SevenNet-0 (machine-learned potential) gives hexagonal C1 O1 Ta2 (P$\bar{6}$m2) a G$_H$ of 53.11 GPa, an E$_{VRH}$ of 148.1 GPa, an elastic tensor component C$_{11}$ of 288.8 GPa, an elastic tensor component C$_{12}$ of 139.4 GPa, an elastic tensor component C$_{13}$ of 256.4 GPa and an elastic tensor component C$_{33}$ of 490.8 GPa.
PET-OMAD-S (machine-learned potential) predicts that hexagonal Ag2 Bi1 (P6/mmm) has a G$_H$ of 18.47 GPa, an E$_{VRH}$ of 51.48 GPa, an elastic tensor component C$_{11}$ of 121.7 GPa, an elastic tensor component C$_{12}$ of 83.76 GPa, an elastic tensor component C$_{13}$ of 54.07 GPa and an elastic tensor component C$_{33}$ of 107.9 GPa.